{"compound": "TaTiSi2C4", "space_group": "P3m1", "method": "BLYP", "formation enthalpy [eV per atom]": -0.2}
{"compound": "AlBNSb", "space_group": "Pmm2", "method": "RPA@r²SCAN", "formation enthalpy [eV per atom]": 0.0}
{"compound": "Fe8Co2SnSi", "space_group": "I4/mmm", "method": "DFT-r2SCAN", "formation enthalpy [eV per atom]": 0.0}
{"compound": "Cd2Hg3Zn3Te8", "space_group": "P3m1", "method": "DFT-PBEsol", "formation enthalpy [eV per atom]": -0.3}
{"compound": "Mg3Zn2S5", "space_group": "I-4m2", "method": "DFT-PBEsol", "formation enthalpy [eV per atom]": -1.2}
{"compound": "Ga4N3P", "space_group": "P3m1", "method": "MS1", "formation enthalpy [eV per atom]": -0.3}
{"compound": "Cd2Hg2SSe2Te", "space_group": "C2", "method": "PET-OMat-S (machine-learned potential)", "formation enthalpy [eV per atom]": -0.4}
{"compound": "Hf2GaC", "space_group": "R-3m", "method": "DFT-HSE06", "remark": "doubtful: it includes the strain energy of another functional's geometry", "formation enthalpy [eV per atom]": -0.8}
{"compound": "Na3VS3Se", "space_group": "R3m", "method": "r²SCAN+SOC", "formation enthalpy [eV per atom]": -1.2}
{"compound": "NaBC", "space_group": "P6_3/mmc", "method": "DFT-PBEsol", "formation enthalpy [eV per atom]": 0.0}
{"compound": "Ag2AsPN4", "space_group": "I-4", "method": "DFT-HSE06", "formation enthalpy [eV per atom]": 0.2}
{"compound": "Sn2GaO", "space_group": "R3m", "method": "r²SCAN+D3(BJ)-ATM", "formation enthalpy [eV per atom]": -0.3}
{"compound": "ScZrRh2", "space_group": "P4/mmm", "method": "r²SCAN+rVV10", "formation enthalpy [eV per atom]": -0.9}
{"compound": "MgZn4O5", "space_group": "I4/mmm", "method": "OFR2", "remark": "doubtful: it includes the strain energy of another functional's geometry", "formation enthalpy [eV per atom]": -1.7}
{"compound": "Au2TeS3", "space_group": "Cc", "method": "PET-OMAD-S (machine-learned potential)", "formation enthalpy [eV per atom]": 0.1}
{"compound": "HfScCu", "space_group": "P4/mmm", "method": "BEEF-vdW", "formation enthalpy [eV per atom]": -0.1}
{"compound": "HgPb2Cl4", "space_group": "C2/m", "method": "vdW-DF3-opt2", "formation enthalpy [eV per atom]": -1.1}
{"compound": "TiPt2S3Se3", "space_group": "Cm", "method": "HSE06+D3(BJ)", "formation enthalpy [eV per atom]": -0.8}
{"compound": "CdHgSe2", "space_group": "Cm", "method": "DFT-r2SCAN", "formation enthalpy [eV per atom]": -0.5}
{"compound": "Ti2SiGe", "space_group": "P2/m", "method": "DFT-HSE06", "formation enthalpy [eV per atom]": -0.5}
{"compound": "MnIr2", "space_group": "Cmmm", "method": "r²SCAN+rVV10", "formation enthalpy [eV per atom]": -0.3}
{"compound": "InAsS3Se", "space_group": "P1", "method": "SevenNet-l3i5 (machine-learned potential)", "formation enthalpy [eV per atom]": -0.2}
{"compound": "Ag2SnSTeSe", "space_group": "Cc", "method": "optPBE-vdW", "formation enthalpy [eV per atom]": -0.2}
{"compound": "IrPt5", "space_group": "C2/m", "method": "DFT (LDA)", "formation enthalpy [eV per atom]": 0.0}
{"compound": "LiHfPtGa", "space_group": "F-43m", "method": "DFT-r2SCAN", "formation enthalpy [eV per atom]": -0.9}
{"compound": "Ag2GeSiS4", "space_group": "Fmm2", "method": "SCAN", "formation enthalpy [eV per atom]": -0.4}
{"compound": "Y3IrPd2Al3", "space_group": "P-62m", "method": "DFT (LDA)", "remark": "doubtful: it includes the strain energy of another functional's geometry", "formation enthalpy [eV per atom]": -0.9}
{"compound": "YScPdCu", "space_group": "F-43m", "method": "DFT-r2SCAN", "formation enthalpy [eV per atom]": -0.6}
{"compound": "Ba2HfOS3", "space_group": "Immm", "method": "MACE-MPA-0 (machine-learned potential)", "formation enthalpy [eV per atom]": -2.3}
{"compound": "ZnScIrPt", "space_group": "F-43m", "method": "SCAN+rVV10", "formation enthalpy [eV per atom]": -0.9}
{"compound": "HfCuGe", "space_group": "P6_3/mmc", "method": "DFT-r2SCAN", "formation enthalpy [eV per atom]": -0.5}
{"compound": "Mo3TeS2Se3", "space_group": "Cm", "method": "r²SCAN+SOC", "remark": "doubtful: it includes the strain energy of another functional's geometry", "formation enthalpy [eV per atom]": -0.7}